According to r2SCAN+rVV10, an isolated slab with 16 metal-atom layers built from bulk P21/c HfO2 in the (110) orientation (zero adsorbate coverage) (remark: not checked against measurements; the k-mesh can miss a band edge) has an electron affinity measured from the bulk E_C to the mean of the two surface vacuum levels of 1.65 eV.
According to one-shot HSE06 on r2SCAN+rVV10 orbitals and geometries, an isolated slab with 6 metal-atom layers built from bulk P21/c Hf0.5Zr0.5O2 in the (001) orientation (alternating planes of hafnium and zirconium, subjected to a biaxial strain of -1.5%, pristine surfaces) (remark: not checked against measurements; the k-mesh can miss a band edge) has a χ (from bulk CBM, face with higher E_vac) of 3.09 eV and an electron affinity from the bulk CBM at the surface with the lower vacuum level of 2.97 eV.